crystal & symmetry & theory & average interband contribution to Im(ε) in the 800–2500 nm range \\
\hline
Al₂ZnPt₂NiZr₃ & Amm2 & r2SCAN meta-GGA & 30 \\